{"compound": "Ru(10-11) with one Ru atom 4.4 Å below the surface replaced by Rh", "method": "rev-vdW-DF2", "remark": "this method missed its lab check on pure metals", "substitution energy (Rh taken from solid Rh, Ru returned to solid Ru) [eV]": -0.02}
{"compound": "In2O3 (amorphous)", "system": "O atom (bonded to 4 In; 3.23 Å from the defect) at two interstitial H from a split H2 (charge 0; as one H on metal and a hydroxyl; the metals nearest to either H are In at 1.7 Å, In at 2.7 Å, In at 2.8 Å, In at 2.9 Å and In at 3.2 Å)", "method": "r2SCAN meta-GGA", "remark": "such values missed their lab check; a learned potential made the glass; includes a lasting rearrangement of the glass", "quadrupole coupling C_Q of ¹⁷O [MHz]": -2.47, "field-gradient asymmetry η": 0.71}
{"compound": "SiCl4* → SiCl3* + Cl* step on CsCl-type RuSi(110) with Ru/Si termination and a PF3 precoverage of 3.1 nm⁻²", "system": "A = 0.97 nm²", "method": "rev-vdW-DF2", "remark": "this method missed its lab check on clean surfaces' barriers; DFT didn't follow the whole path; the clean surface's value is doubtful", "energy of the transition state less that on the clean surface, both relative to the gas [eV]": 0.30}
{"compound": "β-Ga2O3", "space_group": "C2/m, no. 12", "system": "substitutional Li on the Ga site paired with interstitial H (Li_Ga–H_i), 4-fold O-coordinated Ga site, mean distance 1.84 Å, total magnetic moment 1 μB for q = +2 and 2 μB for q = +1", "method": "DD-r2SCAN", "remark": "the same atoms are lower as another defect", "transition level above valence band (+2/+1) [eV]": 1.05, "transition level below conduction band (+2/+1) [eV]": 4.49}
{"compound": "I loss from SiH2I2* to give SiH2I* and I* on the Si-terminated (112) facet of tetragonal-phase WSi2 already covered by 5.6 I adatoms per nm²", "system": "A = 1.24 nm²", "method": "rev-vdW-DF2", "remark": "this method missed its lab check on clean surfaces' barriers; the surface itself rearranges; the layer rearranges into a higher form than its reference, and a lower one may exist; an adsorbed state may be short-lived; the layer has a lower arrangement that the search missed; may include a further rebuilding of the surface", "reverse activation barrier from the separately adsorbed products [eV]": 1.07}
{"compound": "amorphous phase of Ta2O5", "system": "reaction Ta-O + HBr → Ta-Br + H-O of one molecule with one Ta-O bond, single reaction site chosen for low E_TS and low E_product, 1.9 Å bond, first shell of attacked Ta: 5 O, of leaving O: 2 Ta, θ(Ta–O–Ta) = 147°", "method": "r2SCAN+rVV10", "remark": "a learned potential made the glass", "calculated gap of the cell at Γ (before the molecule comes) [eV]": 3.66, "calculated gap of the cell at Γ (with the molecule beside it, before it reacts) [eV]": 3.64}
{"compound": "α-cristobalite SiO2(101) with 4.9 single silanols per nm²", "system": "reaction O-W(NtBu)2(NMe2)* + H → O-W(NtBu)2(NMeCH2)* + H2 (hydrogen abstraction by a radical; following O-H* + W(NtBu)2(NMe2)2 → O-W(NtBu)2(NMe2)* + HNMe2; the grafted W is bonded to one O of the surface), 1.63 nm² cell", "method": "r2SCAN+rVV10", "remark": "not checked against measurements", "activation barrier (from the adsorbed state) [eV]": 0.03, "transition-state energy (relative to the separated reactants) [eV]": -0.03, "reverse barrier (from the adsorbed products) [eV]": 0.67, "overall barrier (largest rise from any state to a later one, desorption included) [eV]": 0.05}
{"compound": "ZrHfO4", "space_group": "Pc, no. 7", "system": "substitutional Al on the Zr site paired with interstitial H (Al_Zr–H_i), total magnetic moment 0 μB for q = 0 and 1 μB for q = -1", "method": "HSE06 hybrid DFT", "remark": "one charge is never the lowest (negative U); the host also self-traps holes; such values missed their lab check", "emission width at 0 K (hole capture at charge -1) [eV]": 0.55}
{"compound": "TiSi2", "space_group": "Cmcm, no. 63", "system": "vacancy-mediated Mg diffusion, substituting for Si, with an Si vacancy partner, cell setting a < c < b, rich conditions bounded by the elemental phases or by spontaneous vacancy formation, other compounds neglected", "method": "PBEsol on r2SCAN geometries", "remark": "the same calculation in r2SCAN missed its lab check; diffusion in real samples may be far faster", "activation energy of diffusion with equilibrium vacancies (Ti-rich) [eV]": 0.71, "activation energy of diffusion with equilibrium vacancies (Si-rich) [eV]": 1.72}
{"compound": "amorphous In-Ga-Zn-O (In:Ga:Zn = 10:1:1)", "system": "O atom (bonded to 3 In and 1 Zn; 2.76 Å from the defect) at an O vacancy holding one H (charge -1; as H on metal; the missing O was bonded to 4 In; nearest metals In at 2.0 Å, In at 2.0 Å, In at 2.5 Å, In at 2.5 Å and Zn at 3.4 Å)", "method": "r2SCAN meta-GGA", "remark": "such values missed their lab check; a learned potential made the glass; it may ionize in a larger cell; metals trap two of the electrons, and in HSE06 such forms are almost never as stable as charge +1", "quadrupole coupling C_Q of ¹⁷O [MHz]": -2.80, "field-gradient asymmetry η": 0.81}
{"compound": "amorphous indium gallium oxide with an atomic In:Ga ratio of 1:2", "system": "O atom (bonded to 1 In and 2 Ga; 2.53 Å from the defect) at an O vacancy (charge +2; the missing O was bonded to 1 In and 2 Ga; nearest metals Ga at 2.0 Å, Ga at 2.3 Å, In at 2.5 Å, Ga at 2.9 Å and Ga at 3.1 Å)", "method": "r2SCAN meta-GGA", "remark": "not checked against measurements; a learned potential made the glass; without the cell's charged background, about 0.2 eV higher per unit of positive charge; with the core hole its sign may differ", "initial-state O 1s binding-energy shift (relative to its element's mean in the defect-free film) [eV]": 0.51, "initial-state O 1s binding-energy shift (relative to the same atom without the defect) [eV]": 0.70}
{"compound": "reaction IrO(chd)* → Ir(chd)* + O* on Ir(100)", "system": "chd: 1,3-cyclohexadiene", "method": "RPBE//rev-vdW-DF2", "remark": "this method puts whole depositions too far uphill", "reaction energy (each species adsorbed separately) [eV]": -0.66}
{"compound": "diamond-cubic Ge", "system": "substitutional Mg (Mg_Ge), at the measured lattice, charge -1, spin 1/2, about Cs symmetry, nucleus: Mg with 4 Ge at 2.51 to 2.57 Å, part of the defect, 2.57 Å from the atom with the most spin", "method": "HSE06 hybrid DFT", "remark": "not fully relaxed; probably depends on the cell's size; sensitive to the k-mesh; the isotropic part lacks core polarization", "principal ²⁵Mg hyperfine value (smallest in size) [MHz]": -2.73, "principal ²⁵Mg hyperfine value (middle in size) [MHz]": 3.98, "principal ²⁵Mg hyperfine value (largest in size) [MHz]": 4.00}
{"compound": "h-BN", "space_group": "P63/mmc", "system": "interstitial H, net spin 1 μB at charge 0 and 0 μB at charge -1", "method": "HISS", "remark": "one charge is never the lowest (negative U); such barriers missed their lab check, and real ones can be far lower", "classical capture barrier from the configuration-coordinate curves (electron capture at charge 0) [eV]": 0.67, "Marcus capture barrier (electron capture at charge 0) [eV]": 1.05}
{"compound": "amorphous In-Ga-Zn oxide (In:Ga:Zn = 5:1:6)", "system": "Zn atom (neighbours O at 1.92, 1.94 and 1.97 Å; H at 1.86 Å; nearest metal Zn at 2.95 Å; 1.86 Å from the defect) at an O vacancy holding one H (charge 0; as H on metal; the missing O was bonded to 2 In and 2 Zn; nearest metals In at 1.6 Å, In at 2.1 Å, Zn at 2.3 Å, Zn at 3.1 Å and Zn at 3.5 Å)", "method": "HSE06 on r2SCAN geometries", "remark": "not checked against measurements; a learned potential made the glass; it may ionize in a larger cell; the isotropic part lacks core polarization; this form is never the stable one in HSE06", "isotropic ⁶⁷Zn hyperfine coupling [MHz]": 25.0, "principal ⁶⁷Zn hyperfine value (smallest in size) [MHz]": 22.4, "principal ⁶⁷Zn hyperfine value (middle in size) [MHz]": 22.8, "principal ⁶⁷Zn hyperfine value (largest in size) [MHz]": 29.8}
{"compound": "layered hexagonal (held flat) GaN with Sr on 12.5% of the cation sites and Sn on 12.5% of the cation sites", "system": "stress-free, one quasi-random Ga36Sr6Sn6N48 cell", "method": "DFT (PBEsol)", "remark": "not checked against measurements", "energy relative to the wurtzite phase [meV per formula unit]": 357.5}
{"compound": "bare, distorted (100) surface of cubic TaN", "system": "Al atom (bonded to O and 2 C, and to N of the surface) of intact adsorbed AlMe2(OiPr), adsorbate coverage of 0.65 per nm²", "method": "r2SCAN ΔSCF on r2SCAN+rVV10 geometries", "remark": "not checked against measurements; the thin slab distorts; the surface is metastable, as it has a lower form; the slab is probably too thin, so it may be 0.4 eV off", "core-level Al 2p3/2 binding-energy shift (relative to Al bonded to O and 2 C in gaseous AlMe2(OiPr), after adding the adsorbate-free surface's work function) [eV]": -2.06, "initial-state part of the Al 2p3/2 shift (relative to Al bonded to O and 2 C in gaseous AlMe2(OiPr), after adding the adsorbate-free surface's work function) [eV]": 0.17, "final-state (screening) part of the Al 2p3/2 shift (relative to Al bonded to O and 2 C in gaseous AlMe2(OiPr), after adding the adsorbate-free surface's work function) [eV]": -2.23}
{"compound": "gas-phase ligand exchange Co(EtCp)2 + AlH3 → CoH(EtCp) + AlH2(EtCp)", "method": "ωB97M-V//ωB97X-D3(BJ)", "remark": "not checked against measurements", "transition-state enthalpy at 298 K (relative to the separated reactants, doublet path, step 1 of 2) [kJ/mol]": 23.8}
{"compound": "amorphous In-Ga-Zn-O (In:Ga:Zn = 1:3:2)", "system": "O atom (bonded to 1 In and 2 Ga; 2.94 Å from the defect) (the lower in coupling of 2 such) at interstitial H (charge -1; as H on metal; nearest metals Ga at 1.8 Å, In at 1.9 Å, Ga at 3.1 Å, Ga at 3.3 Å and Ga at 3.3 Å)", "method": "LAK on r2SCAN geometries", "remark": "such values missed their lab check; a learned potential made the glass; usually not the lowest form at this charge; includes a lasting rearrangement of the glass", "quadrupole coupling C_Q of ¹⁷O [MHz]": 4.88}
{"compound": "amorphous Ga-Zn oxide (Ga:Zn = 1:5)", "system": "Zn atom (bonded to 4 O; 3.76 Å from the defect) at interstitial H (charge -1; as H on metal; nearest metals Zn at 1.6 Å, Zn at 1.7 Å, Zn at 2.8 Å, Zn at 3.1 Å and Zn at 3.2 Å)", "method": "r2SCAN meta-GGA", "remark": "not checked against measurements; a learned potential made the glass; usually not the lowest form at this charge; includes a lasting rearrangement of the glass; without the cell's charged background, about 0.2 eV higher per unit of positive charge; with the core hole its sign may differ", "initial-state Zn 1s binding-energy shift (relative to its element's mean in the defect-free film) [eV]": 0.23, "initial-state Zn 1s binding-energy shift (relative to the same atom without the defect) [eV]": -0.23}
{"compound": "thermal ALD of Ni on an Ni(111) substrate with sequential NiCp(NO) and H2 exposures, NiCp(NO) first", "system": "doses: 10 Pa for 2 s then 100 Pa for 10 s, with 5 s purges", "method": "a mean-field microkinetic model on r2SCAN+rVV10//rev-vdW-DF2 (worse than guessing on published processes)", "remark": "this model missed its lab check; the model has no sink for the precursor's carbon, so any that stays limits growth; self-limited growth, with solid C favoured", "net Ni growth per cycle (200 °C) [atoms/nm²]": 2.3}
{"compound": "amorphous In-Zn oxide (In:Zn = 1:1)", "system": "O atom (neighbours Zn at 2.01 Å (which has 4 O), Zn at 2.04 Å (4 O), In at 2.13 Å (5 O), In at 2.15 Å (5 O); 3.94 Å from the defect) at an O vacancy holding one H (charge +1; as H on metal; the missing O was bonded to 3 In; nearest metals In at 1.9 Å, In at 2.3 Å, In at 2.6 Å, Zn at 3.3 Å and Zn at 3.3 Å)", "method": "LAK ΔSCF on r2SCAN geometries", "remark": "not checked against measurements; a learned potential made the glass; includes a lasting rearrangement of the glass; without the cell's charged background, about 0.2 eV higher per unit of positive charge", "core-level O 1s binding-energy shift (relative to its element's mean in the defect-free film) [eV]": -0.20}
{"compound": "tetragonal SrTiO3(001) (TiO2 termination), clean at the outset, after O→Br exchange of 2.5 O per nm² with 2 Br per O removed", "system": "cell area 1.21 nm²", "method": "r2SCAN+rVV10", "remark": "a rebuilt layer, which a real surface needn't reach", "mean Bader charge before the modification (surface Ti bonded to 1 Br of the added atoms) [e]": 2.29, "mean Bader charge after the modification (surface Ti bonded to 1 Br of the added atoms) [e]": 2.24, "mean length of the intact back bonds to O before the modification (surface Ti bonded to 1 Br of the added atoms) [Å]": 1.931, "mean length of the intact back bonds to O after the modification (surface Ti bonded to 1 Br of the added atoms) [Å]": 1.945}
{"compound": "entrance-channel complex of gas-phase protonolysis, AlH(CH3)2 + HN(CH3)2 → AlH(N(CH3)2)(CH3) + CH4", "system": "singlet spin state", "method": "ωB97X-D3(BJ)", "entropy at 298 K and 1 bar relative to the separated reactants [J/(mol K)]": -178.5, "total Hirshfeld charge on the first reactant's atoms [e]": -0.33}